DFT results

* (11-1)-oriented monoclinic Cu2HgSiTe3Se surface [#8]: r²SCAN surface energy 0.35 J/m²
* triclinic AlTi8Nb8Sb7O48 [#1]: r2SCANh volume 12.2 Å³ per atom
* beta-Si3N4 [P63/m], Si on N's site: the study of a defect (r2SCAN, along one configuration coordinate) width of the defect's emission band at half its height, at 300 K 0.61 eV, defect's Huang-Rhys factor 8.5
* CdSnN2 [Pmc21]: r²SCAN shear modulus 50 GPa, Young's modulus 132 GPa
* tetragonal Hg2SiTe4 [#82]: r2SCAN+rVV10 volume 32.1 Å³ per atom
* tetragonal Ca2YW2O8(AsO4) [#88]: r2SCAN+rVV10 net moment 0.00 μB per atom
* (110)-oriented tetragonal GaTiTaO6 surface [#102]: r²SCAN surface energy 0.83 J/m²
* hexagonal lithium cadmium borate: r²SCAN net moment 0.00 μB per atom
* Al2Sn2O7 [C2/c]: HSE volume 12.9 Å³ per atom
* FeRh7 [Fm-3m]: r²SCAN energy of formation -0.07 eV per atom
* NaSr7Rh8Te8O48 [C2]: r²SCAN (remark: the magnetic order is undecided) largest atomic moment 0.58 μB, magnetisation 0.10 T, lead of parallel spins over the best other order 1 meV per magnetic atom
* (110)-oriented tetragonal Hf3TaRu4 surface [#123]: r²SCAN work function 4.47 eV